Computed values

At the HSE06 level, Mg6HfZr2In3 (C2/m) shows an electronic DOS in a window of about ±0.4 eV centered on the Fermi energy of 0.368 states/eV per atom and a formation energy referenced to the P4/mmm phases of Mg2HfIn and Mg2ZrIn of -0.274 meV per atom.
According to WC, NbAu4 (No. 12) has an electronic DOS in a window of about ±0.4 eV centered on the Fermi energy of 0.762 states/eV per atom.
According to r2SCAN, AgGeSiAsP2 (No. 1) has an electronic DOS in a window of about ±0.4 eV centered on the Fermi energy of 0.135 states/eV per atom, a Hill-averaged shear modulus GH of 33.06 GPa, a VRH Young's modulus of 87.02 GPa, a frequency of the highest optical mode at Γ in the computed cell of 487.6 cm-1, a formation energy referenced to the Cm phases of AgGeSiP3 and AgGeSiAs3 of 6.153 meV per atom and a Hill-averaged Poisson ratio of 0.316.
According to PBEsol, Sc6Bi2PS3 (No. 12) has an electronic DOS in a window of about ±0.4 eV centered on the Fermi energy of 0.438 states/eV per atom, a Hill-averaged shear modulus GH of 49.19 GPa, a VRH Young's modulus of 123.7 GPa, a Hill-averaged Poisson ratio of 0.258, a longitudinal sound velocity vl (polycrystalline) of 5.182 km/s and a shear sound speed (polycrystalline) of 2.961 km/s.
At the r2SCAN level, Au (gold) (No. 63) shows an electronic DOS in a window of about ±0.4 eV centered on the Fermi energy of 0.267 states/eV per atom and a frequency of the highest optical mode at Γ in the computed cell of 138.2 cm-1.
According to r2SCAN, Sc4Ir (No. 2) has an electronic DOS in a window of about ±0.4 eV centered on the Fermi energy of 1.013 states/eV per atom and a frequency of the highest optical mode at Γ in the computed cell of 256.5 cm-1.
According to HSE06, Ti2W3S4Se6 (P3m1) has an electronic DOS in a window of about ±0.4 eV centered on the Fermi energy of 0.307 states/eV per atom.
At the PBEsol level, Co2HfSi2 (Fmmm) (remark: doubtful: it relaxed to a cell whose proportions differ from the given one's by over 8%) shows an electronic DOS in a window of about ±0.4 eV centered on the Fermi energy of 0.550 states/eV per atom.
At the HSE06 level, Sb (P4/mmm) shows an electronic DOS in a window of about ±0.4 eV centered on the Fermi energy of 0.441 states/eV per atom and a frequency of the highest optical mode at Γ in the computed cell of 89.74 cm-1.
According to WC, AuPbSb (No. 216) (remark: doubtful) has an electronic DOS in a window of about ±0.4 eV centered on the Fermi energy of 0.336 states/eV per atom.
According to HSEsol, Ti2Cr3Mo (No. 166) has an electronic DOS in a window of about ±0.4 eV centered on the Fermi energy of 0.422 states/eV per atom, a frequency of the highest optical mode at Γ in the computed cell of 412.8 cm-1 and a formation energy referenced to the Fd-3m phases of TiCr2 and TiMo2 of 30.67 meV per atom.
According to r2SCAN+SOC, Ta3Nb2Mo (No. 65) has an electronic DOS in a window of about ±0.4 eV centered on the Fermi energy of 1.124 states/eV per atom and a formation energy referenced to the Cmmm phases of Nb5Mo and Ta5Mo of -18.61 meV per atom.
At the rev-vdW-DF2 level, ordered Mg2.5Cd0.5Ir2Ag (No. 139) shows an electronic DOS in a window of about ±0.4 eV centered on the Fermi energy of 0.386 states/eV per atom.
According to LDA, CoNiCuSn (No. 47) has an electronic DOS in a window of about ±0.4 eV centered on the Fermi energy of 0.873 states/eV per atom and a frequency of the highest optical mode at Γ in the computed cell of 277.3 cm-1.
At the HISS+SOC level, LaCuIn3 (No. 42) shows an electronic DOS in a window of about ±0.4 eV centered on the Fermi energy of 0.249 states/eV per atom.
At the HSE12 level, CoGe2 (cobalt digermanide) (No. 140) shows an electronic DOS in a window of about ±0.4 eV centered on the Fermi energy of 0.237 states/eV per atom.
At the r2SCAN level, Ta6V2CrCo3 (No. 71) (remark: doubtful) shows an electronic DOS in a window of about ±0.4 eV centered on the Fermi energy of 0.692 states/eV per atom, a DOS spin polarization near EF of 51.59 %, a frequency of the highest optical mode at Γ in the computed cell of 279.8 cm-1, a maximum spin magnetic moment on a single atom of 1.350 μ_B and a formation energy referenced to the Fm-3m phases of Ta2CrCo and Ta2VCo of 4.745 meV per atom.
At the r2SCAN+rVV10 level, Co4NiPtGa6 (I4/mmm) shows an electronic DOS in a window of about ±0.4 eV centered on the Fermi energy of 0.375 states/eV per atom.
According to r2SCAN+rVV10, Al2In2N2PAs (No. 25) has an electronic DOS in a window of about ±0.4 eV centered on the Fermi energy of 0.128 states/eV per atom.
According to HISS, InRuIrSn (No. 44) has an electronic DOS in a window of about ±0.4 eV centered on the Fermi energy of 0.300 states/eV per atom.
According to PBEsol, SrNiSi3 (No. 42) has an electronic DOS in a window of about ±0.4 eV centered on the Fermi energy of 0.305 states/eV per atom and a frequency of the highest optical mode at Γ in the computed cell of 356.8 cm-1.
At the PBEsol level, Hf2NiGa3 (R-3m) shows an electronic DOS in a window of about ±0.4 eV centered on the Fermi energy of 0.733 states/eV per atom.
According to PBEsol+D3, RbF2 (No. 139) (remark: doubtful: the average over energy may be far from the value at the Fermi level itself, and can even change the other way) has an electronic DOS in a window of about ±0.4 eV centered on the Fermi energy of 0.874 states/eV per atom.
According to WC, Pt2Cu5Ni (No. 139) has an electronic DOS in a window of about ±0.4 eV centered on the Fermi energy of 0.884 states/eV per atom.
According to optPBE-vdW, HfFe2Pd9 (No. 164) (remark: not the ground state) has an electronic DOS in a window of about ±0.4 eV centered on the Fermi energy of 0.922 states/eV per atom, a DOS spin polarization near EF of -41.50 %, a maximum spin magnetic moment on a single atom of 3.309 μ_B and a formation energy referenced to the Pm-3m phases of FePd3 and HfPd3 of 8.592 meV per atom.
According to HSE12+SOC, TiW2N3 (No. 186) has an electronic DOS in a window of about ±0.4 eV centered on the Fermi energy of 0.372 states/eV per atom.
According to OFR2, Nb3Ru (No. 223) (remark: doubtful) has an electronic DOS in a window of about ±0.4 eV centered on the Fermi energy of 0.717 states/eV per atom.
According to HSEsol, YNi4Ge (No. 65) has an electronic DOS in a window of about ±0.4 eV centered on the Fermi energy of 0.417 states/eV per atom.
According to HSE06, Ta4Nb4NiPd3 (No. 107) (at 6 GPa) has an electronic DOS in a window of about ±0.4 eV centered on the Fermi energy of 0.600 states/eV per atom.
According to LDA, Zr3Co4Ge4 (No. 71) (under biaxial strain of -2.4% in the (001) plane) has an electronic DOS in a window of about ±0.4 eV centered on the Fermi energy of 0.705 states/eV per atom.
According to LDA, ordered Cu2SnSTe1.5Se0.5 (No. 1) has an electronic DOS in a window of about ±0.4 eV centered on the Fermi energy of 0.318 states/eV per atom.
According to TM, NbTa2C3 (No. 12) has an electronic DOS in a window of about ±0.4 eV centered on the Fermi energy of 0.327 states/eV per atom.